First-principles data

We ran PET-OMat-S (machine-learned potential) on tetragonal MnFe2Pd4Ni5 (P4/mmm, tetragonal) and found that its bulk modulus is 74 GPa.
When tetragonal CaMn4Ge6 (I-42m, tetragonal) is calculated with PBEsol (remark: without LO-TO splitting), the highest zone-center phonon is 374 cm-1.